monoclinic KGeF₂Cl (P2₁/m, #11)
functional: r²SCAN
calculated widest gap near the Fermi level: 4.072 eV
calculated gap between filled and empty levels: 4.072 eV